Computed values

compound	space group	system	method	remark	energy of substitution [eV]
PbSnSSe	R3m	Ga substituting for Sn, 1 in 7	DFT (PBEsol)	doubtful: it includes the strain energy of another functional's geometry	0.22
WTe2	-	Mo substituting for W in a sheet, 1 in 12	DFT (PBE)	-	-0.62
ilmenite-type ZnSnO3	-	indium replacing tin, 1 in every 8 substituted	DFT (PBE)	-	2.04
pyrite-type RuTe2	-	bismuth replacing ruthenium, 1 in every 8 substituted	optB88-vdW	doubtful: it includes the strain energy of another functional's geometry	2.20
CoNiSi4	P4/mmm	gallium replacing cobalt, 1 in every 4 substituted	AM05	doubtful: it includes the strain energy of another functional's geometry	3.89
TiNbSi4	C2	Hf substituting for Ti, 1 in 5	DFT (PBE)	doubtful: it includes the strain energy of another functional's geometry	0.19
Rb5CuSe3	P31m	antimony replacing selenium, 1 in every 9 substituted	PET-OMat-S (machine-learned potential)	-	2.16
2H-WS2	P63/mmc	V substituting for W, under +4.5% of biaxial strain in the (0001) plane, 1 in 8	DFT (PBE)	doubtful: it includes the strain energy of another functional's geometry	-0.25
Zn6SSe5	P3m1	nitrogen replacing sulfur, 1 in every 4 substituted	DFT (PBEsol)	-	3.20
cubic Laves phase TiCo2	-	palladium replacing cobalt, 1 in every 16 substituted	SevenNet-l3i5 (machine-learned potential)	-	0.35
TiSSe	P3m1	chlorine replacing selenium (site 3 of 3), 1 in every 12 substituted	optB88-vdW	doubtful: it includes the strain energy of another functional's geometry	-1.19
BaB6	Pm-3m	strontium replacing barium, 1 in every 4 substituted	DFT (PBEsol)	-	-0.07
InGa3S4	P3m1	Si substituting for Ga (site 1 of 3), 1 in 12	SevenNet-l3i5+D3(BJ) (machine-learned potential)	-	0.47
Al2NP	R3m	germanium replacing aluminum (4-fold site), 1 in every 14 substituted	DFT (r2SCAN)	doubtful: it includes the strain energy of another functional's geometry	1.99
rhombohedral Sb2Te3	R-3m	Cl substituting for Te (6-fold site), 1 in 21	PBE+D3(BJ)	doubtful	-0.56
W2C	P-31m	Cl substituting for C (site 1 of 2), 1 in 9	PET-MAD-S 1.6 (machine-learned potential)	-	5.45
BaFe2Al9	P6/mmm	chromium replacing iron, 1 in every 4 substituted	DFT (r2SCAN)	doubtful: it includes the strain energy of another functional's geometry	0.84
HfNb2CN2	P-3m1	tantalum replacing hafnium, 1 in every 4 substituted	DFT (PBEsol)	-	1.76
YScSi2O7	C2	gallium replacing silicon, 1 in every 6 substituted	r2SCAN+rVV10	-	5.93
tetragonal rutile SnO2	-	indium replacing tin, +3% biaxial strain in the (001) plane, 1/8 doping	DFT-LDA	-	2.39
ordered Cs0.5Rb0.5SbO3	Fm-3m	thallium replacing rubidium, 1 in every 4 substituted	DFT (PBEsol)	-	1.63
Ge3Si3N8	Imm2	Al substituting for Ge (6-fold site), 1 in 6	DFT (r2SCAN)	-	-1.64
GeTiO4	Cmmm	scandium replacing titanium, 1 in every 4 substituted	DFT (PBEsol)	doubtful: it includes the strain energy of another functional's geometry	1.21
ordered K0.25Na0.75In0.5Al0.5	P-4m2	thallium replacing indium (site 2 of 2), 1 in every 8 substituted	PET-OMat-S (machine-learned potential)	-	0.09
cubic SrTiO3	Pm-3m	barium replacing strontium, 1 in every 8 substituted	DFT (PBE)	-	0.40
Ga4TeSeS2	P3m1	Br substituting for Te, 1 in 4	PET-OMat-S+D3(BJ) (machine-learned potential)	-	-0.70
Pb3S2Se	P-3m1	Sb substituting for S, 1 in 8	optB86b-vdW	doubtful: it includes the strain energy of another functional's geometry	2.26
hexagonal V5Si3	-	molybdenum replacing vanadium (8-fold site), 1 in every 20 substituted	DFT (r2SCAN)	doubtful: it includes the strain energy of another functional's geometry	0.75
ordered Ga0.25Al0.75P0.25As0.75	R3m	silicon replacing gallium, 1 in every 4 substituted	DFT-LDA	doubtful: it includes the strain energy of another functional's geometry	1.28
Al2B3N5	Cm	Sn substituting for Al (site 1 of 2), 1 in 6	SevenNet-l3i5+D3(BJ) (machine-learned potential)	-	4.97
SrZrB4C4	P4/m	Y substituting for Sr, 1 in 4	DFT (PBEsol)	-	-1.21
LaYCu2Sb4	P4mm	Ba substituting for La, 1 in 4	PET-MAD-S 1.6 (machine-learned potential)	-	0.81